{"compound": "the product complex of the gas-phase reaction Mo(N(CH3)2)4 + C6H5OH → Mo(OC6H5)(N(CH3)2)3 + HN(CH3)2", "system": "singlet; second reactant: a molecular model of a phenolic hydroxyl; surface modeled: an oxidised carbon mask, or a resist", "method": "ωB97X-D3(BJ)", "d(H–N) for the bond formed by the reaction [Å]": 1.02, "H-N MBO (bond formed on reaction)": 0.93}